DFT results

| Compound | Symmetry | System | lab value | Functional | Remark | CBM effective mass [m_e] |
|---|---|---|---|---|---|---|
| monoclinic Ta3NbO10 | Cm, no. 8 | +0.75% isotropic strain within the (100) plane | - | RPBE | doubtful | 0.44 |
| AlNbO4 | P-4m2 | - | - | PBEsol | doubtful | 0.67 |
| trigonal LaScSe3 | P3m1, no. 156 | - | - | r2SCAN | - | 1.41 |
| GaAlO3 | - | freestanding sheet | - | PBEsol | - | 0.40 |
| hexagonal B4N3P | P-6m2, no. 187 | - | - | r2SCAN+D3(BJ) | doubtful: the gap is so narrow that the bands may be inverted | 0.04 |
| rhombohedral InAlO3 | R-3c, no. 167 | - | - | PBE | - | 0.28 |
| hexagonal BaSnS3 | P63/mmc, no. 194 | - | - | PBEsol | doubtful: the gap is so narrow that the bands may be inverted | 0.44 |
| trigonal Ba3SrTa2O9 | P-3m1, no. 164 | - | - | AM05 | doubtful: the result may have an error that comes from the set-up or the analysis | 0.67 |
| trigonal MgZnAsF | P3m1, no. 156 | - | - | PBE+D3(BJ) | - | 0.23 |
| GeSi9 | R3m | - | - | GFN1-xTB (tight binding) | - | 0.38 |
| monoclinic In4GaP4As | Cm, no. 8 | - | - | PBE | - | 0.04 |
| orthorhombic LaTaO4 | Pmn21, no. 31 | - | - | PBEsol | - | 0.78 |
| Cu2PbGeS4 | I-4 | - | - | WC | - | 0.45 |
| tetragonal SnSi4C5 | I-4m2, no. 119 | +1.5% (100) biaxial strain, out-of-plane dimension fixed | - | LDA | - | 0.30 |
| rhombohedral SrAl2ZrO6 | R32, no. 155 | - | - | PBE | - | 2.09 |
| monoclinic ScAl3B2N6 | Cm, no. 8 | - | - | PBEsol | - | 1.91 |
| Cd4GeSiO8 | P3m1 | - | - | PBEsol | - | 0.25 |
| monoclinic BaPbN2C2S2Cl2 | Pm, no. 6 | -2.4% [010] uniaxial strain, lateral dimensions fixed | - | LDA | doubtful | 0.81 |
| cubic perovskite BaTiO3 | - | +3% isotropic strain within the (001) plane | unstrained BaTiO3 (P4mm): electron mass 6.5 m_e | PBEsol | - | 0.61 |
| MgZnW2O8 | P2 | - | - | PBE+U | - | 1.73 |
| tetragonal MgSn3O4 | P4mm, no. 99 | - | - | LDA | - | 0.50 |
| RbAgAu6S4 | Cm | -1% uniaxial strain along [010] | - | PBE | doubtful | 1.20 |
| orthorhombic GeSiO4 | C2221, no. 20 | +2% [001] uniaxial strain, lateral dimensions fixed | - | PBEsol | - | 0.53 |
| monoclinic LiNbO3 | C2/m, no. 12 | [010] axis strained uniaxially by -1.6% | - | PBEsol | - | 1.37 |